DFT results

At the rVV10 level, the point defect $\mathrm{Ru_{Ta}}$ in 1T-TaS$_2$ (substitution level 1/9) shows a substitution energy of 1.40 eV. According to DFT-r2SCAN, the point defect $\mathrm{Zr_{Pt}}$ in pyrite PtN$_2$ (substitution level 1/8) has a substitution energy of -2.45 eV. According to DFT-PBEsol, Au substituting for Ni in inverse spinel NiFe2O4 (Imma) (1 in 4) (remark: doubtful: two programs disagree under PBEsol) has a substitution energy of 4.07 eV. According to DFT-r2SCAN, the point defect $\mathrm{P_{N}}$ in Sr$_4$In$_2$N (I4$_1$/amd, tetragonal) (substitution level 1/4) has a substitution energy of 0.19 eV. At the DFT-HSE06 level, the point defect $\mathrm{Ge_{Si}}$ (6-fold site) in Zr$_2$Ni$_{12}$Si$_7$ (P$\bar{3}$, trigonal) (substitution level 1/14) shows a substitution energy of 0.40 eV. At the DFT-PBEsol level, Nb substituting for Mo in TaMoAs2 (P-3m1) (1 in 9) shows a substitution energy of -0.97 eV. At the DFT-r2SCAN level, the point defect $\mathrm{Hf_{Nb}}$ in NbCoAl (I4mm, tetragonal) (substitution level 1/9) shows a substitution energy of -0.15 eV. At the DFT-HSE06 level, vanadium at the tin position in Ba$_3$Sn$_2$O$_7$ (I4/mmm, tetragonal) (substitution level 1/4) (remark: doubtful: it includes the strain energy of another functional's geometry) shows a substitution energy of -2.83 eV. According to optB88-vdW, the point defect $\mathrm{Pb_{Sn}}$ (site 2 of 3) in La$_2$Ni$_3$IrSn$_4$ (C222, orthorhombic) (substitution level 1/12) (remark: doubtful: it includes the strain energy of another functional's geometry) has a substitution energy of 0.77 eV. At the DFT-r2SCAN level, the point defect $\mathrm{Fe_{Ta}}$ (12-fold site) in Ta$_3$B$_2$ (P4/mbm, tetragonal) (substitution level 1/18) shows a substitution energy of 0.67 eV. According to MACE-MPA-0 (machine-learned potential), the point defect $\mathrm{Pb_{Mg}}$ in cubic RbMgCl$_3$ (substitution level 1/7) has a substitution energy of 2.36 eV. According to DFT-PBEsol, Hf substituting for V in Nb2VMo (F-43m) (1 in 8) has a substitution energy of 0.36 eV.